Calculated properties

[hybrid DFT (HSE06)] Zn2GeSiP4 [I-4], Li on Zn's site, site 2c at 0 0.5 0.25: (0/-) thermodynamic transition level above the valence band edge = 0.04 eV, (0/-) thermodynamic transition level below the conduction band edge = 1.85 eV
[DFT (r2SCAN)] rhombohedral Ba4TiRu3O12 (barium titanium ruthenium oxide) [R-3m], (10-11)-oriented surface, terminated by Ba over O, from the bulk band edges: ionization energy = 3.22 eV
[DFT (r2SCAN)] tetragonal SrCo2Ge2 (strontium cobalt germanide) [I4/mmm], (101)-oriented surface, terminated by a half layer of Sr over Co: E_vac − EF = 2.42 eV
[r2SCAN with HSE06 band edges] monoclinic ordered In0.125Ga0.875N [Cm], H in an interstitial position (H_i), Δμ at the growth limit of lowest defect ΔHf: formation energy for EF in the middle of the band gap = 1.52 eV